Calculated properties

* Pb2Cd2Sn4TeS7 (Cm): LDA (remark: doubtful: it includes the strain energy of another functional's geometry) E_mix (ref. PbCdSn2Te4 and PbCdSn2S4, both Imma) 17.28 meV atom⁻¹